When the reaction Zr* + 4 F* + 2 SiH4(g) → Zr vacancy + ZrH2F2(g) + 2 SiH3F(g) at a top Zr atom (originally bonded to 6 F) on β-ZrF4(100) surface (simulation cell with a 1.54 nm² cross-section parallel to the surface) is calculated with ωB97M-V//r²SCAN+rVV10 (remark: r2SCAN+rVV10 missed its lab check on which materials etch), the overall energy of reaction per atom etched is 5.65 eV.

When the etch reaction AlF3(s) + HNMe2(g) → AlF2(NMe2)(g) + HF(g) of bulk AlF3 in R-3c is calculated with ωB97M-V//r²SCAN+rVV10 (remark: only r2SCAN+rVV10 has a lab check's verdict), the overall energy of reaction per atom etched is 4.12 eV.

When the reaction La* + 3 F* + 3 Si(CH3)3(OCH3)(g) → La vacancy + La(OCH3)3(g) + 3 SiF(CH3)3(g) at a top La atom (originally bonded to 9 F) on LaF3(0001) (simulation cell with a 1.33 nm² cross-section parallel to the surface) is calculated with ωB97M-V//r²SCAN+rVV10 (remark: r2SCAN+rVV10 missed its lab check on which materials etch), the overall energy of reaction per atom etched is 6.92 eV.

We ran ωB97M-V//r²SCAN+rVV10 on the etch reaction 1/2 Al2O3(s) + 3 HCl(g) + 2 pyridine(g) → AlCl3(py)2(g) + 1.5 H2O(g) (py = pyridine) of crystalline Al2O3 in R-3c (remark: only r2SCAN+rVV10 has a lab check's verdict) and found that its overall energy of reaction per atom etched is -0.92 eV.

When the reaction Ga* + 3 F* + Sn(acac)2(g) → Ga vacancy + GaF2(acac)(g) + SnF(acac)(g) at a top Ga atom (originally bonded to 5 F) on GaF3(01-12) slab at its fivefold-coordinated site (simulation cell with a 2.01 nm² cross-section parallel to the surface) is calculated with rev-vdW-DF2//r²SCAN+rVV10 (remark: r2SCAN+rVV10 missed its lab check on which materials etch), the overall energy of reaction per atom etched is 2.56 eV.

We ran r²SCAN+rVV10 on the etch reaction ScF3(s) + HCl(g) → ScF2Cl(g) + HF(g) of crystalline ScF3 in Pm-3m and found that its overall energy of reaction per atom etched is 3.86 eV.

When the reaction Mg* + 2 Cl* + CF3COOH(g) → Mg vacancy + MgCl(CF3COO)(g) + HCl(g) at a top Mg atom (originally bonded to 5 Cl) on MgCl2(10-14) (1.56 nm² cell) is calculated with RPBE//r²SCAN+rVV10 (remark: r2SCAN+rVV10 missed its lab check on which materials etch), the overall energy of reaction per atom etched is 1.84 eV.

When the reaction Hf* + 4 Cl* + 2 N2H4(g) → Hf vacancy + HfCl4(N2H4)2(g) at a top Hf atom (originally bonded to 4 O and 3 Cl) on chlorinated monoclinic HfO2(-111) surface at a Cl coverage of 9.2 nm⁻² (simulation cell with a 1.31 nm² cross-section parallel to the surface) is calculated with ωB97M-V//r²SCAN+rVV10 (remark: not checked against measurements; includes the strain of a crowded layer; may include a rearrangement of the surface), the overall energy of reaction per atom etched is -0.54 eV.

When the reaction Zr* + 4 F* + H2(g) → Zr vacancy + ZrHF3(g) + HF(g) at a top Zr atom (originally bonded to 6 F) on β-ZrF4(100) surface (simulation cell with a 1.54 nm² cross-section parallel to the surface) is calculated with HSE06-D3(BJ)//r²SCAN+rVV10 (remark: r2SCAN+rVV10 missed its lab check on which materials etch), the overall energy of reaction per atom etched is 5.16 eV.

We ran rev-vdW-DF2//r²SCAN+rVV10 on the reaction Ga* + 3 F* + 2 N2H4(g) → Ga vacancy + GaF3(N2H4)2(g) at a top Ga atom (originally bonded to 3 F and 2 O) on fluorinated β-Ga2O3 (010) surface with an F coverage of 11.6 nm⁻² (simulation cell with a 1.37 nm² cross-section parallel to the surface) (remark: not checked against measurements; the surface is metastable, as it has a lower form) and found that its overall energy of reaction per atom etched is 1.42 eV.

We ran r²SCAN+rVV10 on the reaction Cu* + H(Me2amd)(g) → Cu(Me2amd)(g) + 0.5 H2(g) (Me2amd = N,N'-dimethylacetamidinate) at the added Cu atom (originally bonded to 3 Cu) on Cu(111) with an adatom (simulation cell with a 1.37 nm² cross-section parallel to the surface) (remark: not checked against measurements) and found that its overall energy of reaction per atom etched is 2.41 eV.

When the etch reaction HfF4(s) + CH3CN(g) → HfF4(CH3CN)(g) of crystalline HfF4 in C2/c is calculated with ωB97M-V//r²SCAN+rVV10 (remark: only r2SCAN+rVV10 has a lab check's verdict), the overall energy of reaction per atom etched is 1.94 eV.